According to mBEEF, SrAlF6 [Fm-3m] has a calculated electronic band gap of 0.00 eV. According to DFT (LDA), CaMg2Sb2 [P-3m1] (+3% biaxial strain in the (0001) plane) has a calculated electronic band gap of 0.34 eV. At the SevenNet-l3i5 (machine-learned potential) level, RbTlPdF3Br [Pm] shows a transverse acoustic velocity v_T in polycrystalline form of 1.064 km s⁻¹ and an elastic Debye temperature θ_D of 122.2 K. According to rev-vdW-DF2, Li2TiN2 [P-3m1] (+1.2% uniaxial strain along [1-100]) has a strain energy of 1.315 meV per atom and a uniaxial stress (tension positive) of 3.917 GPa. At the optB88-vdW level, La3LuS4TeSe [P1] (remark: doubtful: it includes the strain energy of another functional's geometry) shows a mixing energy relative to Lu4S4TeSe and La4S4TeSe in the C2/m structure of 19.26 meV per atom. According to DFT-PBEsol, NaSr2AcTe2Se2 [P2/m] (+3% [010] uniaxial strain) (remark: doubtful) has an ε(0) of 15.4. At the OFR2 level, HfAgCuIn [F-43m] shows a density of electronic states g(E) within roughly 0.2 eV on either side of the Fermi level of 0.336 states/eV per atom and a mean Fermi speed of 7.185 10⁵ m/s. At the LDA+SOC level, MgY2Au [P4/mmm] shows a calculated electronic band gap of 0.00 eV.